DFT results

amorphous InGaZnO4, O atom (bonded to 1 In and 2 Ga; 3.97 Å from the defect) at an O vacancy holding one H (charge -1; as H on metal; the missing O was bonded to 3 In and 1 Zn; nearest metals Zn at 1.7 Å, In at 2.0 Å, In at 2.3 Å, In at 2.3 Å and Zn at 3.0 Å) / r²SCAN (remark: not checked against measurements; a learned potential made the glass; it may ionize in a larger cell; metals trap two of the electrons, and in HSE06 such forms are almost never as stable as charge +1; without the cell's charged background, about 0.2 eV higher per unit of positive charge; with the core hole its sign may differ) / initial-state oxygen 1s core-electron binding energy minus its mean value in the film without defects: -0.01 eV / O 1s binding energy shift without final-state effects, relative to the same atom in the absence of the defect: 0.06 eV
amorphous oxide of In and Zn in the atomic ratio 1:3, O atom (bonded to 1 In and 3 Zn; 2.99 Å from the defect) at interstitial H (charge -1; as a hydroxyl; nearest metals In at 2.3 Å, Zn at 2.4 Å, Zn at 2.6 Å, In at 2.7 Å and Zn at 2.7 Å) / r²SCAN (remark: not checked against measurements; a learned potential made the glass; it may ionize in a larger cell; metals trap two of the electrons, and in HSE06 such forms are almost never as stable as charge +1; without the cell's charged background, about 0.2 eV higher per unit of positive charge; with the core hole its sign may differ) / initial-state oxygen 1s core-electron binding energy minus its mean value in the film without defects: 0.24 eV / O 1s binding energy shift without final-state effects, relative to the same atom in the absence of the defect: 0.27 eV
amorphous mixed oxide of indium, gallium and zinc in the atomic proportions 2:2:1, O atom (bonded to 1 In, 2 Ga and 1 Zn; 3.90 Å from the defect) at interstitial H (charge -1; as H on metal; nearest metals Zn at 1.6 Å, In at 2.0 Å, In at 3.3 Å, Ga at 3.4 Å and In at 3.6 Å) / r²SCAN (remark: not checked against measurements; a learned potential made the glass; usually not the lowest form at this charge; includes a lasting rearrangement of the glass; without the cell's charged background, about 0.2 eV higher per unit of positive charge; with the core hole its sign may differ) / initial-state oxygen 1s core-electron binding energy minus its mean value in the film without defects: -0.29 eV / O 1s binding energy shift without final-state effects, relative to the same atom in the absence of the defect: -0.31 eV
amorphous mixed oxide of indium, gallium and zinc in the atomic proportions 4:2:3, O atom (bonded to 3 In and 1 Zn; 3.46 Å from the defect) at an O vacancy (charge 0; the missing O was bonded to 3 In; nearest metals In at 1.6 Å, In at 2.0 Å, In at 2.2 Å, Ga at 3.0 Å and Zn at 3.2 Å) / r²SCAN (remark: not checked against measurements; a learned potential made the glass; with the core hole its sign may differ) / initial-state oxygen 1s core-electron binding energy minus its mean value in the film without defects: -0.01 eV / O 1s binding energy shift without final-state effects, relative to the same atom in the absence of the defect: 0.15 eV
amorphous In-Zn oxide (In:Zn = 5:1), O atom (bonded to 4 In; 3.50 Å from the defect) at interstitial H (charge -1; as H on metal; nearest metals In at 1.9 Å, In at 2.0 Å, In at 2.2 Å, In at 3.2 Å and Zn at 3.3 Å) / r²SCAN (remark: not checked against measurements; a learned potential made the glass; usually not the lowest form at this charge; without the cell's charged background, about 0.2 eV higher per unit of positive charge; with the core hole its sign may differ) / initial-state oxygen 1s core-electron binding energy minus its mean value in the film without defects: 0.14 eV / O 1s binding energy shift without final-state effects, relative to the same atom in the absence of the defect: -0.11 eV
amorphous oxide of Ga and Zn in the atomic ratio 1:1, O atom (bonded to 1 Ga and 3 Zn; 2.95 Å from the defect) at interstitial H (charge -1; as H on metal; nearest metals Zn at 1.6 Å, Zn at 1.9 Å, Ga at 2.2 Å, Ga at 3.0 Å and Ga at 3.1 Å) / r²SCAN (remark: not checked against measurements; a learned potential made the glass; usually not the lowest form at this charge; without the cell's charged background, about 0.2 eV higher per unit of positive charge; with the core hole its sign may differ) / initial-state oxygen 1s core-electron binding energy minus its mean value in the film without defects: 0.20 eV / O 1s binding energy shift without final-state effects, relative to the same atom in the absence of the defect: 0.01 eV
amorphous oxide of Ga and Zn in the atomic ratio 5:1, O atom (bonded to 2 Ga and 1 Zn; 3.75 Å from the defect) at interstitial H (charge +1; as a hydroxyl; nearest metals Ga at 2.4 Å, Zn at 2.4 Å, Ga at 2.6 Å, Ga at 3.1 Å and Ga at 3.2 Å) / r²SCAN (remark: not checked against measurements; a learned potential made the glass; without the cell's charged background, about 0.2 eV higher per unit of positive charge; with the core hole its sign may differ) / initial-state oxygen 1s core-electron binding energy minus its mean value in the film without defects: 0.09 eV / O 1s binding energy shift without final-state effects, relative to the same atom in the absence of the defect: 0.24 eV
amorphous In-Ga-Zn oxide (In:Ga:Zn = 1:3:6), O atom (neighbours Ga at 1.81 Å (which has 4 O), Zn at 2.03 Å (5 O), Zn at 2.03 Å (5 O), In at 2.49 Å (6 O)), defect-free, quenched sample 4 / r²SCAN (remark: not checked against measurements; a learned potential made the glass) / initial-state oxygen 1s core-electron binding energy minus its mean value in the film without defects: -0.15 eV
amorphous oxide of In and Zn in the atomic ratio 1:1, O atom (bonded to 2 In and 2 Zn; 2.82 Å from the defect) at an O vacancy holding one H (charge -1; as H on metal; the missing O was bonded to 1 In and 3 Zn; nearest metals Zn at 1.8 Å, Zn at 2.1 Å, In at 2.2 Å, Zn at 2.4 Å and Zn at 3.3 Å) / r²SCAN (remark: not checked against measurements; a learned potential made the glass; it may ionize in a larger cell; metals trap two of the electrons, and in HSE06 such forms are almost never as stable as charge +1; without the cell's charged background, about 0.2 eV higher per unit of positive charge; with the core hole its sign may differ) / initial-state oxygen 1s core-electron binding energy minus its mean value in the film without defects: -0.18 eV / O 1s binding energy shift without final-state effects, relative to the same atom in the absence of the defect: -0.11 eV
amorphous oxide of In and Ga in the atomic ratio 2:1, O atom (bonded to 3 In and 1 Ga; 2.63 Å from the defect) at interstitial H (charge +1; as a hydroxyl; nearest metals In at 2.4 Å, In at 2.6 Å, In at 2.7 Å, In at 2.7 Å and Ga at 2.9 Å) / r²SCAN (remark: not checked against measurements; a learned potential made the glass; without the cell's charged background, about 0.2 eV higher per unit of positive charge; with the core hole its sign may differ) / initial-state oxygen 1s core-electron binding energy minus its mean value in the film without defects: 0.07 eV / O 1s binding energy shift without final-state effects, relative to the same atom in the absence of the defect: 0.07 eV
amorphous mixed oxide of indium, gallium and zinc in the atomic proportions 2:1:1, O atom (bonded to 3 Ga; 3.35 Å from the defect) at an O vacancy (charge 0; the missing O was bonded to 2 In, 1 Ga and 1 Zn; nearest metals Ga at 1.7 Å, In at 2.0 Å, In at 2.2 Å, Zn at 2.2 Å and Zn at 3.1 Å) / r²SCAN (remark: not checked against measurements; a learned potential made the glass; it may ionize in a larger cell; with the core hole its sign may differ) / initial-state oxygen 1s core-electron binding energy minus its mean value in the film without defects: 0.07 eV / O 1s binding energy shift without final-state effects, relative to the same atom in the absence of the defect: -0.05 eV
amorphous oxide of In and Ga in the atomic ratio 1:2, O atom (bonded to 1 In and 2 Ga; to 1 In and 3 Ga without the defect; 2.09 Å from the defect) at an O vacancy (charge +2; the missing O was bonded to 1 In and 2 Ga; nearest metals Ga at 2.1 Å, In at 2.1 Å, Ga at 2.2 Å, Ga at 2.6 Å and Ga at 3.4 Å) / r²SCAN (remark: not checked against measurements; a learned potential made the glass; includes a lasting rearrangement of the glass; without the cell's charged background, about 0.2 eV higher per unit of positive charge; with the core hole its sign may differ) / initial-state oxygen 1s core-electron binding energy minus its mean value in the film without defects: 1.08 eV / O 1s binding energy shift without final-state effects, relative to the same atom in the absence of the defect: 0.50 eV